DFT results

Q: What does r2SCAN0 give for calcite-type scandium borate in R3̄c?
A: The optical dielectric constant is 3.26, the frequency of the softest optical mode at the Brillouin-zone center is 199 cm^-1 and the maximum zone-center phonon frequency with LO-TO splitting is 1434 cm^-1.

Q: What does DFT-r2SCAN give for MgSc2S4 in Fd-3m?
A: The optical dielectric constant is 5.74, the frequency of the softest optical mode at the Brillouin-zone center is 97 cm^-1, the maximum zone-center phonon frequency with LO-TO splitting is 415 cm^-1 and the mean infrared-active phonon frequency is 238 cm^-1.

Q: What does r2SCANh give for Ca₂InTaO₆ in P2₁/c?
A: The optical dielectric constant is 3.97, the frequency of the softest optical mode at the Brillouin-zone center is 87 cm^-1 and the maximum zone-center phonon frequency with LO-TO splitting is 810 cm^-1.

Q: What does DFT-r2SCAN give for CuIn₅S₈ in F4̄3m?
A: The optical dielectric constant is 7.49, the lowest optic-mode frequency ω_opt,min is 52 cm^-1, the maximum zone-center phonon frequency with LO-TO splitting is 362 cm^-1, the maximum principal refractive index n_max is 2.74 and the mean Born dynamical charge on In is 3.42 e.

Q: What does r2SCANh give for Al₈SbAs₇ in F4̄3m?
A: The optical dielectric constant is 8.14, the frequency of the softest optical mode at the Brillouin-zone center is 70 cm^-1 and the maximum zone-center phonon frequency with LO-TO splitting is 398 cm^-1.

Task: estimate the r2SCAN0 result for SrCa₂O₃ in P3̄m1.
Answer: optical dielectric constant 3.23, frequency of the softest optical mode at the Brillouin-zone center 123 cm^-1 and maximum zone-center phonon frequency with LO-TO splitting 556 cm^-1

Task: estimate the r2SCANh result for CaLaMgTaO₆ in Pc.
Answer: optical dielectric constant 3.99, frequency of the softest optical mode at the Brillouin-zone center 83 cm^-1 and maximum zone-center phonon frequency with LO-TO splitting 790 cm^-1

Q: What does DFT-r2SCAN give for Tl2HgSnS4 in I-42m?
A: The optical dielectric constant is 7.61.

Task: estimate the r2SCANh result for SrAl2SiO3N2 in P212121.
Answer: optical dielectric constant 3.20, frequency of the softest optical mode at the Brillouin-zone center 79 cm^-1 and maximum zone-center phonon frequency with LO-TO splitting 1049 cm^-1

Q: What does r2SCANh give for monoclinic bismuth scandate?
A: The optical dielectric constant is 4.96, the frequency of the softest optical mode at the Brillouin-zone center is 54 cm^-1 and the maximum zone-center phonon frequency with LO-TO splitting is 672 cm^-1.

Q: What does HSE06, on the structure from r2SCAN+U give for Sc₇V₉O₂₄ in P1?
A: The optical dielectric constant is 4.49.

Q: What does r2SCANh give for orthorhombic zinc tantalate?
A: The optical dielectric constant is 4.76, the frequency of the softest optical mode at the Brillouin-zone center is 34 cm^-1 and the maximum zone-center phonon frequency with LO-TO splitting is 905 cm^-1.

Task: estimate the DFT-r2SCAN result for InSiSe₃ in P3̄1m.
Answer: optical dielectric constant 7.68

Task: estimate the DFT-r2SCAN result for CuAlSiO₄ in R3c.
Answer: optical dielectric constant 2.39, frequency of the softest optical mode at the Brillouin-zone center 72 cm^-1, maximum zone-center phonon frequency with LO-TO splitting 1129 cm^-1 and mean infrared-active phonon frequency 277 cm^-1

Q: What does PBE0 give for monoclinic zirconia in P2₁/c?
A: The optical dielectric constant is 4.50, the frequency of the softest optical mode at the Brillouin-zone center is 104 cm^-1 and the maximum zone-center phonon frequency with LO-TO splitting is 818 cm^-1.
In the lab, ZrO2 (phase not stated) shows an electronic permittivity of 4.8 (from refractive index squared).

Q: What does PBEsol+U, on the structure from r2SCAN give for Ca2CuFeO3Se in P4/nmm?
A: The optical dielectric constant is 7.07.